compound, symmetry, functional, r2SCAN electron mean free path at room temperature [nm]
SrIrGe₃, I4mm, "phonons alone in r²SCAN, at 300 K", 8.0